Calculated properties

DFT (PBEsol) predicts that the (100) surface of TaCo2Ni in I-4m2 (9.0 Å film) has a theoretical VBM–CBM gap of 0.00 eV.
Experiment gives Nb1 P1 Rh1 (Pnma) a band gap of 0 eV (C37 (Co2Si type), a metal, no gap). hybrid DFT (HSE06) gives Nb1 P1 Rh1 in Pnma, #62 a theoretical VBM–CBM gap of 0.00 eV.